formula & system & method & remark & result \\
\hline
single layer of Al2Se3 adopting an α-In2Se3-type lattice & in a form that is polar, but stacked as AbBaC, on its own relaxed lattice & r2SCAN+rVV10 & not checked against measurements & energy relative to the polar phase 0.20 meV per 5-atom cell \\
monolayer of AlInSe3 adopting the α-In2Se3 structure, layer sequence Se–In–Se–Al–Se from top to bottom & E(reversed) − E(polar, fourfold metal below), reversed form on its own relaxed lattice & r2SCAN meta-GGA & not checked against measurements & energy relative to the polar phase 177.87 meV per 5-atom cell \\
monolayer of GaInS3 adopting the α-In2Se3 structure, layer sequence S–In–S–Ga–S from top to bottom & reversed form, fourfold metal above, in the cell of the polar form with fourfold metal below & r2SCAN meta-GGA & not checked against measurements & energy relative to the polar phase 566.00 meV per 5-atom cell; electrostatic potential step ΔV (upper minus lower vacuum) 1.364 V \\
monolayer of AlGaTe3 adopting the α-In2Se3 structure, layer sequence Te–Ga–Te–Al–Te from top to bottom & AbCaB phase, octahedral–octahedral, middle anion central, independently optimized lattice, zero at the polar form with the fourfold cation beneath & DFT (PBEsol) & not checked against measurements; rough, as the gap is nearly or fully closed; the gap closes away from the polar form, so it's sensitive to the k-mesh; the polar form is unstable & energy relative to the polar phase -79.65 meV per 5-atom cell \\
an α-In2Se3-type monolayer of GaInSe3 (Se-Ga-Se-In-Se from the bottom) & the polar form is the one with its fourfold metal below, in a form with the polarity reversed, on its own relaxed lattice & r2SCAN meta-GGA & not checked against measurements & energy relative to the polar phase 459.86 meV per 5-atom cell \\
an α-In2Se3-type monolayer of Al2SSe2 (S-Al-Se-Al-Se from the bottom) & the polar form is the one with its fourfold metal below, in a form with sixfold metals and the middle anion centred (AbCaB), on its own relaxed lattice & r2SCAN+rVV10 & not checked against measurements & energy relative to the polar phase 167.61 meV per 5-atom cell \\
α-In2Se3-type monolayer of AlInSe2Te with Se-Al-Te-In-Se stacking from the bottom & E(reversed) − E(polar, fourfold metal below), reversed form on its own relaxed lattice & r2SCAN meta-GGA & not checked against measurements & energy relative to the polar phase -30.00 meV per 5-atom cell \\
α-In2Se3-type monolayer Ga2Se2Te (Se-Ga-Se-Ga-Te, bottom to top) & E(reversed) − E(polar, fourfold metal below), reversed form on its own relaxed lattice & DFT-LDA & not checked against measurements; rough, as the gap is nearly or fully closed; the gap closes away from the polar form, so it's sensitive to the k-mesh & energy relative to the polar phase 29.03 meV per 5-atom cell \\
an α-In2Se3-type monolayer of Ga2O3 & in a form with sixfold metals and the middle anion off-centre, on its own relaxed lattice & r2SCAN meta-GGA & not checked against measurements & energy relative to the polar phase 76.57 meV per 5-atom cell \\
an α-In2Se3-type monolayer of AlInSeTe2 (Te-Al-Se-In-Te from the bottom) & the polar form is the one with its fourfold metal below, in a form with the polarity reversed, on its own relaxed lattice & DFT-LDA & not checked against measurements; the gap closes away from the polar form, so it's sensitive to the k-mesh & energy relative to the polar phase 95.77 meV per 5-atom cell \\
α-In2Se3-type monolayer Al2S2Se (S-Al-S-Al-Se, bottom to top) & the polar form is the one with its fourfold metal below, in a form with sixfold metals and the middle anion off-centre, on the polar form's lattice & DFT (PBEsol) & not checked against measurements & energy relative to the polar phase 90.66 meV per 5-atom cell \\
an α-In2Se3-type monolayer of In2SeTe2 (Se-In-Te-In-Te from the bottom) & the polar form is the one with its fourfold metal below, in a form with sixfold metals and the middle anion off-centre, on its own relaxed lattice & r2SCAN+rVV10 & not checked against measurements; rough, as the gap is nearly or fully closed & energy relative to the polar phase -16.01 meV per 5-atom cell \\